DFT results

L12 Ni3Si
functional: AM05
density of states within about 0.4 eV of the Fermi level: 0.646 states/eV per atom

Al3Ga2InP6 [P3m1], neutral V_{Al} center (site 3 of 3), 48-atom cell, chemical potentials of the pure elements
functional: vdW-DF3-opt2
formation energy: 4.5 eV

galena (PbS) [Fm-3m]
functional: DFT-PBEsol
longitudinal speed of sound in a polycrystal: 3.672 km/s
transverse speed of sound in a polycrystal: 2.069 km/s
elastic Debye temperature: 232.2 K
expt.: longitudinal speed of sound 3450 m/s, or 3.45 km/s (300 K, ultrasonic pulse-echo), transverse speed of sound 1840 m/s (cubic, 298 K), Debye temperature 227 K (cubic, single crystal)

Ge6Sn [Imm2], As_{Ge} center (site 2 of 7), site fraction 1/24
functional: TM
density of states within about 0.4 eV of the Fermi level: 0.172 states/eV per atom

Al2N4ScY [R3m], Sr_{Y} center, site fraction 1/4
functional: DFT-HSE06
remark: doubtful: it includes the strain energy of another functional's geometry
substitution energy: 4.9 eV

HfTi4MoSi4 [P4/m]
functional: PET-OMat-S (machine-learned potential)
elastic constant C44: 111.0 GPa
highest zone-centre vibration of the computed cell: 450.7 cm⁻¹
energy of mixing from Hf5MoSi4 and Ti5MoSi4 in the P4/m structure: 34.13 meV/atom
Poisson's ratio (Hill average): 0.226
longitudinal speed of sound in a polycrystal: 6.848 km/s
transverse speed of sound in a polycrystal: 4.075 km/s

rock-salt SnTe
functional: MACE-MPA-0 (machine-learned potential)
longitudinal speed of sound in a polycrystal: 3.235 km/s
transverse speed of sound in a polycrystal: 1.822 km/s
elastic Debye temperature: 188.7 K
expt.: longitudinal speed of sound 3005 m/s, transverse speed of sound 1750 m/s (ultrasonic pulse echo), Debye temperature 132 K (cubic)

HfZrAg [P4/mmm]
functional: DFT-HSE06
remark: doubtful: it includes the strain energy of another functional's geometry
formation energy: -0.1 eV per atom